Calculated properties

When an isolated Co adatom on Cu(111) is calculated with r²SCAN+rVV10, the adatom–Cu bond length (shortest) at the lowest-barrier diffusion transition state is 2.32 Å, the adatom height at the transition state of the easiest hop, relative to the clean surface's outermost atom is 1.81 Å, the Bader charge at the saddle point of the lowest-barrier hop is 0.20 e and the Hirshfeld spin moment (absolute value) of the diffusing adatom at the top of the lowest hopping barrier is 2.13 Bohr magnetons.